DFT results

HSE06 predicts that GaNiO3 [P-1] has a free path beyond which half of the heat is carried at 300 K by the Boltzmann equation in HSE06 of 53.3 nm and a share of the heat-carrying phonons' scattering that is by four-phonon collisions at 300 K by the Boltzmann equation in HSE06 of 4.0 %.
HSE06 predicts that CrF2 [Pbcn] has a free path beyond which half of the heat is carried at 300 K by the Boltzmann equation in HSE06 of 7.1 nm and a share of the heat-carrying phonons' scattering that is by four-phonon collisions at 300 K by the Boltzmann equation in HSE06 of 18.5 %.